Computed values

Formula	Case	Functional	Remark	Result
Yb$_3$Si$_5$/diamond(111)	-	r2SCAN with HSE06 band edges	this method failed its lab check	electron barrier 4.30 eV; hole barrier 0.99 eV
crystalline Hf3YC4 on amorphous ZrO2 with 2 O/nm² between them	-	DFT (r2SCAN)	a learned potential made the glass; this method failed its lab check	effective work function 3.592 eV
amorphous Hf0.8Al0.2O1.9 on monolayer MoSe2	-	r2SCAN with hybrid band edges	a learned potential made the glass; this method failed its lab check	electron barrier 1.876 eV; hole barrier 2.715 eV
Sn in place of Ga or In at the interface of In0.25Ga0.75As on GaAs(001)	1.56×10¹⁴ per cm²	DFT (r2SCAN)	-	segregation energy (from the interior of GaAs) -0.09 eV; segregation energy (from the interior of In0.25Ga0.75As) 0.07 eV; partition energy (inside In0.25Ga0.75As less inside GaAs) -0.15 eV
Sb(0001) in contact with Ta-terminated Ta$_2$N(10$\bar{1}$1) (ε-Fe2N structure)	-	r2SCAN+rVV10	-	work of separation 2.93 J/m²; work of adhesion (at most twice the metal's surface energy) 0.60 J/m²; contact angle 0 degrees; spacing 1.01 Å
P4/mbm Hf3Si2(111) on Pm-3m LaMg(100)	-	r2SCAN+rVV10	-	work of separation 2.46 J/m²; shortest distance across 2.77 Å; contact potential 1.82 eV
orthorhombic FeP$_2$(001) covered by cubic LaPd$_3$(111)	-	r2SCAN+rVV10	-	shortest distance across 2.39 Å; interface dipole -1.54 eV
Si0.6875Ge0.21875Sn0.09375/Ge on Ge(001)	-	HSE06 + spin-orbit coupling	-	electron barrier from the first layer into the second 0.367 eV; hole barrier from the first layer into the second -0.350 eV; theoretical first layer's gap 0.699 eV; theoretical second layer's gap 0.716 eV